Computed values

Calculations on the band of the antisymmetric deformation of SiH3 bonded to Ge (2 modes per cell) at the reacting site after the step SiH3CH3(g) → SiH3* + CH3* (at the two atoms of one dimer (bare Ge and bare Ge)) on otherwise H-covered Si(001)-2×1 (2.4 nm² cell) with rev-vdW-DF2 (remark: not checked against measurements; the product may have lower forms) yield an infrared intensity (per cell, field normal to the surface) of 1.8 km/mol.
With harmonic transition-state theory on rev-vdW-DF2, we obtain for the surface step N2H4* + Cl* → NH2NH* + HCl* on an Ru(0001) slab carrying 6.9 preadsorbed Cl atoms per nm² (in-plane cell area 1.02 nm²) (remark: this method missed its lab check on clean surfaces' barriers; the barrier may be too high, as the path starts above the reactants' lowest state) a log10 of the forward rate constant in s⁻¹ (200 °C, per site at unit coverages) of 0.6, a log10 of the forward rate constant in s⁻¹ (300 °C, per site at unit coverages) of 3.2 and a log10 of the forward rate constant in s⁻¹ (400 °C, per site at unit coverages) of 5.0.
With HSE06 on r2SCAN geometries, we obtain for an O atom (bonded to 4 In; 3.99 Å from the defect) at an O vacancy (charge 0; the missing O was bonded to 4 In; nearest metals In at 2.0 Å, In at 2.1 Å, In at 2.3 Å, In at 2.4 Å and In at 3.5 Å) in amorphous indium zinc oxide with an atomic In:Zn ratio of 5:1 (remark: such values missed their lab check; a learned potential made the glass; it may ionize in a larger cell) a quadrupole coupling C_Q of ¹⁷O of -0.98 MHz.
With r2SCAN+rVV10//rev-vdW-DF2, we obtain for CH2CC adsorbed on Ru/Si-terminated CsCl-type RuSi(110) (remark: the same calculation in rev-vdW-DF2 missed its lab check) a formation energy (against CH4(g) and H2(g)) of 4.75 eV.
Calculations on the ionization of [Co(C3H4N2)(H2O)5]²⁺ in water to H⁺ and the conjugate base [Co(C3H4N2)(OH)(H2O)4]⁺ (ligand, in any protonation state: pyrazole) with PBE0-D3(BJ)/SMD//B3LYP-D4 with no outer waters and a literature proton hydration energy (remark: the same calculation in ωB97M-V/SMD missed its lab check; the method's mean absolute error on like measurements is 4.1 log units) yield a pKa at 25 °C of 10.9.
With RPBE//rev-vdW-DF2, we obtain for the reaction SiBrI3* → SiBrI2* + I* on Si-terminated NbSi2(10-12) (remark: not checked against measurements) a reaction energy (each species adsorbed separately) of -1.35 eV.
With scalar-relativistic LDA, we obtain for an isolated P⁰–I⁰ atom pair (most stable electronic state found, E = 0 for the dissociated atoms) (remark: not checked against measurements) an interaction energy (1.2 Å apart) of 65.66 eV, an interaction energy (1.3 Å apart) of 43.94 eV, an interaction energy (1.4 Å apart) of 28.46 eV, an interaction energy (1.5 Å apart) of 17.59 eV, an interaction energy (1.6 Å apart) of 10.10 eV and an interaction energy (1.8 Å apart) of 1.641 eV.
Calculations on tetrakis(tert-butoxo)hafnium adsorbed on a full inhibitor layer of butanethiol (bound by BuSH → C4H9S* + ½ H2; 6.1 per nm²), less one molecule per cell, on clean Cu(111) (A = 1.48 nm² per cell) with optB88-vdW//r2SCAN+rVV10 (remark: not checked against measurements) yield a molecular adsorption energy (negative if bound) of -1.23 eV.
With harmonic transition-state theory on RPBE//rev-vdW-DF2, we obtain for the reaction CCHCHCHC* → CHCHCHC* + C* on Ni/Si-terminated NiSi(010) (axes b < a < c) (remark: the surface itself rearranges) a log10 of the forward rate constant in s⁻¹ (200 °C) of -2.2, a log10 of the forward rate constant in s⁻¹ (300 °C) of 0.5, a log10 of the forward rate constant in s⁻¹ (400 °C) of 2.5 and a log10 of the backward rate constant in s⁻¹ (300 °C, per site at unit coverages) of -1.6.
Calculations on an inhibitor layer of butanethiol (bound by BuSH → C4H9* + S* + ½ H2) on clean W(110) (A = 1.48 nm² per cell) with RPBE//r2SCAN+rVV10 (remark: r2SCAN+rVV10 missed its lab check on layers' densities and losses; the first product reacted further; this form may be reached only by further steps) yield a saturation coverage (until sites run out or further molecules gain over 1.5 eV less than the first) of 2.7 molecules per nm².
Calculations on gaseous Te(OH)(OEt) (name: ethoxo(hydroxo)tellurium) with ωB97M-V//ωB97X-D3(BJ) (remark: not checked against measurements) yield a vertical ionization energy of 8.37 eV, an adiabatic ionization energy of 8.02 eV, an adiabatic electron affinity of 1.09 eV and an anion vertical detachment energy of 2.75 eV.
With r2SCAN+rVV10, we obtain for the band of the Al-F stretch of F bonded to Al (3 modes per cell) on AlN(0001), with three F for every four top Al atoms (in-plane cell area of 1.0 nm²) (remark: the slab has an unscreened polarization field) a mean length of the stretching bonds of 1.671 Å and a Cartesian force constant between the bond's two atoms (along the bond) of 23.5 eV/Å².
With B3LYP-D4/C-PCM with 12 explicit outer waters, we obtain for [In(C3H2O4)(H2O)4]+ in aqueous media (octahedral, singlet, ligand bound by 2 carboxyl O; ligand, in any protonation state: malonate) a mean bond length from In to the ligand's carboxyl O of 2.155 Å, a mean bond length from In to water of 2.203 Å, a number of hydrogen bonds donated to the outer waters of 8 and a number of hydrogen bonds accepted from the outer waters of 4.
With DFT-r2SCAN, we obtain for N on O's site next to a vacancy of O in InGaZnO4 (space group P2/m) (with its cations ordered, on the O site with 2 Ga + 2 Zn neighbours at a mean 1.99 Å and the O site with 2 Ga + 2 Zn neighbours at a mean 2.03 Å, net spin 1 μB at charge 0 and 0 μB at charge -1) (remark: one charge is never the lowest (negative U); one charge would lose its carrier to a band; such values missed their lab check) a relaxation energy (charge 0, from the geometry of charge -1) of 0.92 eV, a Huang Rhys factor (charge 0, from the geometry of charge -1) of 43, an effective phonon energy (charge 0, along the 0/-1 configuration coordinate) of 17 meV, an effective phonon energy (charge -1, along the 0/-1 configuration coordinate) of 20 meV and an emission width at 0 K (hole capture at charge -1) of 0.40 eV.
Calculations on the gas-phase ion-pair formation e⁻ + Zn(NCO) → Zn⁺ + NCO⁻ + e⁻ with CCSD(T)//ωB97X-D3(BJ) (remark: not checked against measurements) yield a thermochemical threshold energy at 0 K of 7.82 eV.
Calculations on an In atom (bonded to 6 O at 2.08 to 2.26 Å) in non-crystalline In–Ga–Zn oxide with [In]:[Ga]:[Zn] = 4:2:3 (defect-free quenched configuration #4) with DFT-r2SCAN (remark: such values missed their lab check, which had only other elements; a learned potential made the glass) yield a quadrupole coupling C_Q of ¹¹⁵In of -155 MHz and a field-gradient asymmetry η of 0.60.
With optB88-vdW//rev-vdW-DF2, we obtain for scission of SiHF3* into SiF3* and H* on the (100) face of the δ phase of Ni2Si terminated by Ni (axes b < a < c) (remark: not checked against measurements) a reaction energy (each species adsorbed separately) of -0.09 eV.
With CCSD(T)//ωB97X-D3(BJ), we obtain for the gas-phase ion-pair formation e⁻ + RhF2 → RhF⁺ + F⁻ + e⁻ (remark: not checked against measurements) a thermochemical threshold energy at 0 K of 10.25 eV.
Calculations on the gas-phase reaction [ZnClI]2 → 2 ZnClI with a collision-limit estimate on ωB97M(2)//PBE0-D3(BJ) (remark: not checked against measurements) yield a log10 of an upper bound on the high-pressure rate constant in s⁻¹ (200 °C) of 7.4, a log10 of an upper bound on the high-pressure rate constant in s⁻¹ (300 °C) of 9.1 and a log10 of an upper bound on the high-pressure rate constant in s⁻¹ (400 °C) of 10.4.
Calculations on an ordered monolayer of the phosphonic acid C12H27O3P (R-PO(OH)2 → RPO3H* + H*, R = dodecyl, H* on a surface anion) on pristine (001) facet of monoclinic-phase HfO2 (2.53 molecules/nm², 2 per cell) with BEEF-vdW on rev-vdW-DF2 geometries (remark: not checked against measurements; protons moved, so the layer isn't quite the equation's product; includes a rearrangement of the surface) yield a reaction energy per molecule (from the uncoated surface and the gas, negative if favourable) of -3.57 eV.
Calculations on an isolated Li⁰–O⁰ atom pair (head-on impact, CM-frame energies, lowest electronic state obtained) with scalar-relativistic MP2 (remark: not checked against measurements) yield a distance of closest approach (at 1000 eV) of 0.1555 Å and a distance of closest approach (at 3000 eV) of 0.0748 Å.
With r2SCAN+rVV10, we obtain for wurtzite Al0.75Sc0.25N with Y on 16.7% of the cation sites ((0001) film at -2% biaxial strain, one quasi-random Al28Sc12Y8N48 cell) (remark: the same calculation in HSE06 missed its lab check) a theoretical band gap (counting any defect levels) of 3.4 eV.
Calculations on the reaction O(surface) + 2 HF(g) → 2 F(surface) + H2O(g) on initially bare MgO(100), after replacing 0.7 O per nm² by 2 F each (1.41 nm² cell) with rev-vdW-DF2//r2SCAN+rVV10 (remark: not checked against measurements) yield a mean reaction energy (from zero up to this coverage) of -1.33 eV.
With scalar-relativistic CCSD(T), we obtain for an isolated Tc⁰–Ir⁰ atom pair (most stable electronic state found, E = 0 for the dissociated atoms) (remark: not checked against measurements) an interaction energy (0.35 Å apart) of 11006.4 eV and an interaction energy (0.4 Å apart) of 7548.9 eV.
Calculations on the intermediate in the aqueous oxidation of the Si-Sn bond of SiH3-SnH3 (a cluster model of SiGeSn) by H2O2 (3 further explicit waters, etchant at 1 mol/L, multistep oxidation; at this point: with the bond broken and a new group on the center) with ωB97M-V/SMD//B3LYP-D4 yield an intrinsic atomic orbital charge on the central Si of 1.04 e, an intrinsic atomic orbital charge on the leaving Sn of -0.01 e and a Si-O Wiberg bond order (new bond) of 0.73.
Calculations on the gas-phase dissociative ionization e⁻ + MoMeCl3 → MoMeCl2 + Cl⁺ + 2 e⁻ with CCSD(T)//ωB97X-D3(BJ) (remark: not checked against measurements) yield a thermochemical threshold energy at 0 K of 16.62 eV.
Calculations on a-In-Ga-Zn-O (In:Ga:Zn = 3:2:1) containing an H_i defect (realization no. 7 of the 174-atom cell) with HSE06 (relaxed in HSE06) (remark: a learned potential made the glass; the activation energy is too high, to judge by measurements) yield a long-range migration barrier from the deepest site (charge +1) of 1.41 eV.
With rev-vdW-DF2, we obtain for Ta(HN(CH3)2)(N(CH3)2)N adsorbed on N-terminated ε-TaN(10-11) a net Bader charge on the adsorbate of -0.48 e, a work function change on adsorption (one adsorbate per 1.12 nm²) of -1.26 eV and a highest harmonic wavenumber of the adsorbate of 3087 cm-1.
Calculations on the (C_Si + V_Si) complex in zincblende Si0.5Ge0.5 (an ordered alloy, charge -1, spin 1/2, about Cs symmetry, nucleus: Si with 4 Ge at 2.40 to 2.45 Å, 4.33 Å from the atom with the most spin, mean of 2 alike) with DD-PBE0 on HSE06 geometries (remark: the ground state is unsure; may be spin-contaminated) yield a net spin on the atom (in its Voronoi cell) of 0.023 electrons.
With HSE06 on r2SCAN geometries, we obtain for a Zn atom (bonded to 4 O; 2.57 Å from the defect) at interstitial H (charge +1; as a hydroxyl; nearest metals Zn at 2.4 Å, Zn at 2.6 Å, Zn at 2.6 Å, In at 2.7 Å and Zn at 2.8 Å) in amorphous indium zinc oxide with an atomic In:Zn ratio of 1:2 (remark: such values missed their lab check; a learned potential made the glass) a quadrupole coupling C_Q of ⁶⁷Zn of -16.2 MHz.
With rev-vdW-DF2, we obtain for gaseous Fe(C5Me5)2 (from the crystal with space group Cmce, 2 formula units per primitive cell) a dipole moment of 0.00 D and a mean Fe-C bond length of 2.045 Å.
With DD-r2SCAN, we obtain for Nb_Si in quartz (SiO2) (space group P3221) (overall spin moment 2 μB when the defect charge is -1, 1 μB when it is -2) (remark: one vibration describes it poorly; the carrier changes its orbital on the way; from an extrapolated curve; such barriers missed their lab check, and real ones can be far lower) a classical capture barrier from the configuration-coordinate curves (electron capture at charge -1) of 2.46 eV, a Marcus capture barrier (electron capture at charge -1) of 0.56 eV and a Marcus capture barrier (hole capture at charge -2) of 1.79 eV.